Computed values

According to MS2, NiSi in No. 59 (-4.5% uniaxial strain along [001], other dimensions held) has a density of electronic states g(E) within roughly 0.2 eV on either side of the Fermi level of 0.240 states/eV per atom, an average Fermi velocity of 6.191 10⁵ m/s, a strain energy E_s of 38.89 meV atom⁻¹ and a uniaxial tensile stress (negative in compression) of -26.63 GPa.
At the WC level, NbV in No. 221 (on the lattice of NbW) shows a density of electronic states g(E) within roughly 0.2 eV on either side of the Fermi level of 1.917 states/eV per atom, an average Fermi velocity of 3.930 10⁵ m/s and a maximum spin magnetic moment on a single atom of 0.000 Bohr magnetons.